Co6Cu in C2/m by GGA-PBEsol → lowest Γ-point phonon frequency excluding acoustic modes (imaginary reported as negative) 131.0 1/cm